Simulation summary

r²SCAN+rVV10 run on bare Ru(0001) surface, (diisopropylamino)silane adsorbed on a full inhibitor layer of (dimethylamino)trimethylsilane (bound by SiMe3(NMe2) → SiC5H14N* + ½ H2; 1.9 per nm²), supercell area of 1.57 nm² (remark: not checked against measurements) finished: molecular adsorption energy (negative if bound) = -0.55 eV
r²SCAN+rVV10 run on a-Al2O3 slab with 7.2 surface OH per nm², MoCl5 adsorbed on a full inhibitor layer of methanesulfonic acid (bound by MeSO3H + OH* → CH3SO3* + H2O; 3.6 per nm²), supercell area of 1.11 nm² (remark: not checked against measurements; one patch of a glass that a learned potential made; the slab has a lower form) finished: molecular adsorption energy (negative if bound) = -1.15 eV
rev-vdW-DF2//r²SCAN+rVV10 run on a-SiO2 slab with 4.1 surface OH per nm², Ge2H6 adsorbed, supercell area of 1.45 nm² (remark: not checked against measurements; one patch of a glass that a learned potential made; the slab has a lower form) finished: molecular adsorption energy (negative if bound) = -0.52 eV
rev-vdW-DF2//r²SCAN+rVV10 run on clean TiN(100) surface, bis(tert-butylimido)bis(dimethylamido)molybdenum adsorbed on a full inhibitor layer of aniline (bound by aniline → C6H6N* + ½ H2; 4.5 per nm²), supercell area of 1.78 nm² (remark: not checked against measurements; its electronic state is in doubt) finished: molecular adsorption energy (negative if bound) = -0.62 eV
rev-vdW-DF2//r²SCAN+rVV10 run on β-Si3N4(0001) with 6.0 OH and 6.0 NH per nm², carrying the product of O-H* + Ru(tmm)(CO)3 → O-Ru(CO)3(tmm·H)*, H2 adsorbed, supercell area of 1.50 nm² (remark: not checked against measurements; the slab has a lower form) finished: molecular adsorption energy (negative if bound) = -0.08 eV
optB88-vdW//r²SCAN+rVV10 run on bare W(110) surface, Mo(CO)6 adsorbed on a full inhibitor layer of octylphosphonic acid (bound by OctPO3H2 → PC8H18O3* + ½ H2; 5.4 per nm²), supercell area of 1.48 nm² (remark: not checked against measurements) finished: molecular adsorption energy (negative if bound) = -0.71 eV
r²SCAN+rVV10 run on bare Cu(111), H2O adsorbed on a full inhibitor layer of pivalic acid (bound by tBuCOOH → C5H9O2* + ½ H2; 3.4 per nm²), 1.48 nm² cell (remark: this method missed its lab check on layers' densities and losses) finished: molecular adsorption energy (negative if bound) = -1.19 eV
r²SCAN+rVV10 run on a-HfO2 slab with 6.7 surface OH per nm², HfI4 adsorbed on a full inhibitor layer of acetic acid (bound by AcOH + OH* → C2H3O2* + H2O; 6.7 per nm²), supercell area of 1.19 nm² (remark: not checked against measurements; one patch of a glass that a learned potential made) finished: molecular adsorption energy (negative if bound) = -1.68 eV